Simulation summary

1. WCrP₂I₂ in P6̄m2, #187, on the lattice of WMoP2I2: rev-vdW-DF2 (remark: doubtful) computed energy gap 0.00 eV